Calculated properties

Mo (Im-3m), pair of substitutional copper (replacing molybdenum) and interstitial carbon atoms, supercell of 108 sites, pair distance 3.52 Å, 2 shared host neighbours, C with 6 neighbouring Mo; r2SCAN; change in total relaxation volume on association of the two defects 0.1 Å³; max. displacement of a matrix atom 0.39 Å; Bader charge on Cu -0.38 e; d_min(Cu-Mo) 2.73 Å; off-centre shift of copper relative to its lattice site 0.03 Å; Bader charge on C -1.50 e